Computed values

Li₂LuAlC₂ (P3m1) | r2SCAN+rVV10 | ρ: 6.21 g cm⁻³ | cohesive energy: 4.65 eV atom⁻¹ | DOS at EF: 0.006 per eV per atom
SnBrF (P4/nmm) | HSE | calculated electronic band gap: 2.66 eV
Li₉Zn₂P₂F₇ (Cmcm) | r²SCAN | volume: 10.7 Å3/atom
Mn₃SeS₂ (P6₃/mmc) | r2SCAN+rVV10 | ρ: 4.79 g cm⁻³ | signed distance to the hull of all other phases (positive above): 15 meV/atom | cohesive energy: 4.24 eV atom⁻¹
PbGaI₅ (I-4) | r2SCAN+rVV10 | calculated smallest direct gap: 2.04 eV
Ag2SnTeI2 (R3m) | r²SCAN | volume: 34.8 Å3/atom
CsYZnSe₃ (Cmcm) | r²SCAN | formation energy per atom: -1.67 eV atom⁻¹
LuPt (Pm-3m) | r2SCAN, harmonic | r2SCAN-calculated lowest optical vibrational frequency at Γ (minus sign for imaginary modes): 102 cm-1 | highest Γ-point phonon frequency without LO-TO splitting (r2SCAN): 102 cm-1 | r2SCAN minimum phonon frequency ω_min over cell-doubling modes (< 0 if imaginary): 40 cm-1 | frequency of the leading phonon instability in r²SCAN (negative, 0 if no mode is unstable): 0 cm-1 | maximum phonon wavenumber at the r2SCAN level: 151 cm-1 | r²SCAN mean phonon frequency: 83 cm-1
LiAlH₄ (I-4) | r²SCAN | maximum longitudinal piezoelectric stress coefficient: 0.13 C/m² | largest thin-film transverse piezoelectric coefficient e31,f: 0.20 C/m² | highest thin-film figure of merit for energy harvesting (e31,f²/ε): 1.2 GPa | hydrostatic charge constant (dh): 0.0 pC/N
Ga₂IBr (P-1) | r2SCAN+D4 | electron density-of-states effective mass: 0.34 m_0 | minimum interband spacing to the next-higher band over near-edge electron states: 0.22 eV | electron effective mass in the lightest direction: 0.09 m_0 | m*e along the heaviest axis: 1.03 m_0 | vertical energy gap from the conduction band edge to the next band up: 0.28 eV | hole density-of-states effective mass: 0.58 m_0
NaHf₃P₄ (R-3m) | GGA-PBEsol | electrical resistivity at 300 K: 58.9 micro-ohm cm
LaTc₄Ge₂ (Cmmm) | r²SCAN | formation energy per atom: -0.46 eV atom⁻¹
Ru2BeO (P3m1), no spin | r²SCAN | volume: 10.4 Å3/atom
RbHg₂AsBr₂ (P-4m2) | r2SCAN+rVV10 | magnetic moment: 0.00 μB per atom
Ra₂ScPaO₆ (Fm-3m) | r2SCAN+rVV10 | ρ: 8.58 g cm⁻³ | cohesive energy: 6.81 eV atom⁻¹
RbHgScSe3 (Cmcm), gap: own, wavelength: 2000, thickness: 500 | r2SCAN+rVV10 with independent particles and r2SCAN+rVV10's gap, where absorption reaches 1 per μm | photon energy at which the absorption coefficient reaches 1 μm⁻¹: 1.85 eV